Simulation summary

With r2SCAN meta-GGA, we obtain for cleavage along the (100) plane of cubic CuZn [Pm3̄m] (remark: this method missed its lab check; leaves out plastic flow and lattice trapping) an ideally brittle (Griffith) mode I toughness, minimised over crack front orientation of 0.53 MPa m^0.5 and a Griffith fracture toughness K_Ic (max. over crack front orientations) of 0.68 MPa m^0.5.

With r2SCAN meta-GGA, we obtain for cleavage along the (0001) plane of hexagonal AlN [P6₃mc] (wurtzite) (remark: this method missed its lab check; may depend on the slab's thickness; leaves out plastic flow and lattice trapping) an ideal brittle (Griffith) fracture toughness under mode I loading of 1.44 MPa m^0.5.